First-principles data

LiGaSnF6 in P312 was studied in r²SCAN, where its bulk over shear modulus equals 2.91, its longitudinal sound speed equals 4.69 km/s, its transverse sound speed equals 2.28 km/s, its mean sound speed equals 2.56 km/s, its Debye temperature equals 323 K and its minimum lattice thermal conductivity equals 0.93 W/(m K). Ba2Pd2Al in Fdd2 was studied in r²SCAN, where its mean Bader basin volume (Ba) equals 28.6 Å³, its mean Bader basin volume (Pd) equals 30.3 Å³ and its mean Bader basin volume (Al) equals 19.0 Å³. Within r2SCAN+rVV10, C18H20MnN4O6S2 in P-1 is found to have a magnetisation of 0.12 T. Within r²SCAN, La2CuGe3 in Fmmm is found to have an elastic constant (C44) of 60.2 GPa, an elastic constant (C55) of 63.5 GPa and an elastic constant (C66) of 59.6 GPa. Within r²SCAN, La2RhIn6Sn2 in P4/mmm is found to have a mean Bader charge (La) of 1.28 e, a mean Bader charge (Rh) of -0.98 e, a mean Bader charge (In) of -0.03 e and a mean Bader charge (Sn) of -0.70 e. Within r²SCAN, La4O2Se3 in C2/m is found to have an interband ε2 (3 eV) of 1.7 and an interband ε2 (5 eV) of 6.9. Within HSE06, BaCrAsO6 in P312 is found to have a theoretical band gap of 2.62 eV. TlInI2 in Amm2 was studied in r2SCAN+rVV10, where its field gradient Vzz (Tl) equals -2.16 ×10²¹ V/m², its field gradient's asymmetry (Tl) equals 0.45, its field gradient Vzz (In) equals -5.76 ×10²¹ V/m², its field gradient's asymmetry (In) equals 0.15, its quadrupole coupling size (In) equals 108 MHz and its highest NQR line (In) equals 17.9 MHz. Within r2SCAN+rVV10, Hg2BrF2 in P-1 is found to have an electron density of states mass of 1.4 m_e, an effective density of conduction states at 300 K of 4.2e+19 per cm³, a distance to the next conduction band of 1.36 eV, a hole mass of 1.7 m_e, a hole density of states mass of 3.7 m_e and an effective density of valence states at 300 K of 1.8e+20 per cm³. In5Bi3 in I4/mcm was studied in r2SCAN+rVV10, where its colour CIELAB (L*) equals 93, its colour CIELAB (a*) equals 0.00, its colour CIELAB (b*) equals 1 and its colour CIELAB (C*) equals 1. Within r²SCAN, Ti4CSb2P in P-3m1 is found to have a theoretical band gap with spin-orbit coupling of 0.00 eV. ScPt2Al in Pmmm was studied in r²SCAN, where its interband ε2 (0.5 eV) equals 25, its interband ε2 (0.75 eV) equals 26, its interband ε2 (1 eV) equals 23, its interband ε2 (1.25 eV) equals 18, its interband ε2 (1.5 eV) equals 15 and its interband ε2 (2 eV) equals 15. Sc2PtSi2 in Immm was studied in r²SCAN, where its permittivity at 633 nm (ε1) equals -0.37 and its permittivity at 633 nm (ε2) equals 14. La3AgAl3 in C2/m was studied in r²SCAN, where its permittivity at 633 nm (ε1) equals -3.5 and its permittivity at 633 nm (ε2) equals 23. Within r²SCAN, ThPb3 in Pm-3m is found to have a bulk modulus of 64 GPa. Within r2SCAN+U, ZnTiV(PO4)3 in Cc is found to have a magnetisation of 0.11 T.